* Br6 Cd1 Sn2 in R-3m: r2SCAN+rVV10 theoretical least direct gap 2.33 eV, theoretical band gap with spin-orbit coupling 2.27 eV
* C14H16S4 in P-1: r2SCAN+rVV10 theoretical least direct gap 2.18 eV
* Br1 I2 Rb3 in P-3m1: DFT-HSE06 theoretical least direct gap 4.88 eV, theoretical band gap with spin-orbit coupling 4.55 eV, theoretical least direct gap with spin-orbit coupling 4.55 eV
* As3 Cs5 Ge1 in Pnma: r2SCAN+rVV10 theoretical least direct gap 1.12 eV
* Na3 Np3 S8 Zr1 in R-3m: DFT-HSE06 theoretical least direct gap 1.02 eV
* BiPO4 in Pmn21: DFT-r2SCAN theoretical least direct gap 4.08 eV, theoretical band gap with spin-orbit coupling 2.95 eV [experimental value: BiPO4 (phase not stated): band gap = 3.85 eV]
* Cs2 Np3 O12 Pd1 in R-3m: DFT-r2SCAN theoretical least direct gap 1.22 eV, theoretical band gap with spin-orbit coupling 1.11 eV
* Cd1 Li1 P1 S4 in I-4: DFT-HSE06 theoretical least direct gap 4.33 eV, theoretical band gap with spin-orbit coupling 3.98 eV
* SrAgTeBr in R-3m: DFT-HSE06 theoretical least direct gap 2.50 eV, theoretical band gap with spin-orbit coupling 2.27 eV, theoretical least direct gap with spin-orbit coupling 2.27 eV
* C21H14F2OS in P21: DFT-HSE06 theoretical least direct gap 3.45 eV, theoretical band gap with spin-orbit coupling 3.38 eV
* trinickel diborate kotoite: DFT-HSE06 theoretical least direct gap 5.00 eV
* Na2 Ni1 S2 in Cmc21: DFT-r2SCAN theoretical least direct gap 1.26 eV
* warwickite MgScO(BO3): DFT-HSE06 theoretical least direct gap 6.42 eV, theoretical band gap with spin-orbit coupling 6.42 eV
* Au1 O9 V3 in C2/c: DFT-r2SCAN theoretical least direct gap 1.82 eV, theoretical band gap with spin-orbit coupling 1.67 eV
* C2H4N4S in P21/c: r2SCAN+rVV10 theoretical least direct gap 3.64 eV
* CsAlH2 in Cmcm: DFT-r2SCAN theoretical least direct gap 1.04 eV
* N5 Pm1 Tb4 in I4/m: DFT-HSE06 (remark: 4f levels left out) theoretical least direct gap 1.04 eV
* Au1 I3 Tl1 in C2/m: DFT-HSE06 theoretical least direct gap 1.00 eV, theoretical band gap with spin-orbit coupling 0.89 eV, theoretical least direct gap with spin-orbit coupling 0.98 eV
* As2 K1 O8 Pa1 in P-3m1: DFT-HSE06 theoretical least direct gap 4.53 eV, theoretical band gap with spin-orbit coupling 4.39 eV, theoretical least direct gap with spin-orbit coupling 4.40 eV
* C13H17BCl2N2 in Cc: DFT-HSE06 theoretical least direct gap 4.95 eV, theoretical band gap with spin-orbit coupling 4.94 eV
* Ca10VO4(PO4)5F2 in Pm: DFT-HSE06 theoretical least direct gap 5.65 eV, theoretical band gap with spin-orbit coupling 5.63 eV
* Ca1 Ga2 I6 in R3: r2SCAN+rVV10 theoretical least direct gap 2.91 eV, theoretical band gap with spin-orbit coupling 2.70 eV
* Ag1 F6 Ga1 Rb2 in Fm-3m: DFT-HSE06 theoretical least direct gap 4.50 eV, theoretical band gap with spin-orbit coupling 4.45 eV
* Cs2Ag2SeS in P21/m: DFT-HSE06 theoretical least direct gap 2.96 eV, theoretical band gap with spin-orbit coupling 2.95 eV